Calculated properties

[optB86b-vdW] Li3Te (Pm-3m): mean density of states in a window of roughly ±0.2 eV centred on EF = 0.170 states/eV per atom
[PBEsol] SrHfO3 (R-3c): lowest q = 0 optical phonon frequency ν_opt (minus sign if imaginary) = -41.25 cm^-1, average high-frequency dielectric constant = 4.473, orientationally averaged refractive index in the long-wavelength limit = 2.115, refractive index difference ne − no = -0.031
[B3LYP] ordered Mg1.5Zn0.5SnO3 (Pm): theoretical VBM–CBM gap = 3.4 eV
[r²SCAN+SOC] Hf5ZrO6 (P-6), +4.5% shear deformation between [1-100] and [0001]: mean density of states in a window of roughly ±0.4 eV centred on EF = 0.045 states/eV per atom, E_strain = 11.39 meV/atom, τ = 6.472 GPa
[evGW@r²SCAN] MgS2 (Pa-3), +2% biaxial (001) strain at constant perpendicular cell length: theoretical VBM–CBM gap = 4.7 eV
[GW (G0W0 from HSE06)] Ba2Ta2O7 (Imma): theoretical direct band gap = 5.253 eV
[PBEsol] Be3Zn5S8 (P3m1): E_f = -0.9 eV/atom
[GW (G0W0 from r²SCAN)] Sr2AsI (R-3m): theoretical VBM–CBM gap = 2.7 eV